Calculated properties

the gas-phase silylation GaF3 + Si2H6 → Ga(SiH3)F2 + SiH3F was studied in ωB97X-D3(BJ), where its length of the newly formed Ga–Si bond in the first product equals 2.37 angstrom, its Mayer's bond order for the new gallium-silicon bond in the first-listed product equals 0.96, its q_Hirshfeld(Ga) in product 1 equals 0.57 e, its r_Si–F (new bond in product 2) equals 1.61 angstrom, its Si–F Mayer bond order in the second product (new bond) equals 1.06 and its q(Si) (Hirshfeld, second product) equals 0.43 e.